formula; space group; case; method; calculated bandgap energy [eV]; observed
HfRuCuSi₂; No. 119; -; HISS; 0.0; -
Hg4SeTe3; Amm2; on the lattice of Cd4SeTe3; DFT-r2SCAN; 0.0; -
chalcopyrite MgSiN2; I-42d; -; DFT-HSE06; 4.8; MgSiN2 (Pna21): band gap 5.6 eV (X-ray emission and absorption)
ferroelectric LiTaO3; R3c; -1.6% biaxial strain in the (10-10) plane; SCAN0; 6.4; unstrained LiTaO3 (R3c): band gap 4.6 eV